DFT results

## β-carborundum, Si-site Fe, defect charge +1, spin moment 1 μB, phonon-electron scattering not included
HSE06 (partly with r2SCAN force constants) + T-matrix and Boltzmann transport results
remark: the same calculation in r2SCAN missed its lab check on dopants that give free carriers; the defect's scattering is probably a little low; leaves out scattering by the defect's spin or reorientation; may not be converged in the phonon mesh; from a small supercell, whose images affect the defect strongly
phonon thermal conductivity at 300 K and a defect density of 1 × 10¹⁷ cm⁻³: 540 W/m-K
lattice thermal conductivity at 300 K for a defect concentration of 1 × 10¹⁸ cm⁻³: 527 W/m-K
lattice heat conductivity for 1 × 10¹⁹ defects per cubic centimeter at 300 K: 451 W/m-K
lattice thermal conductivity at 300 K for a defect concentration of 1 × 10²⁰ cm⁻³: 271 W/m-K
lattice part of the thermal conductivity at 300 K with 1 × 10²¹ defects per cm³: 124 W/m-K